monoclinic AgAlSn (P2₁/m, no. 11) was studied in r2SCAN meta-GGA, where its single-crystal elastic constant C46 equals -0.2 GPa.
orthorhombic Cr₅Al (Cmmm, no. 65) was studied in r2SCAN meta-GGA, where its optical reflectivity R at 450 nm equals 51 %, its optical reflectivity R at 550 nm equals 49 %, its optical reflectivity R at 633 nm equals 52 % and its optical reflectivity R at 650 nm equals 53 %.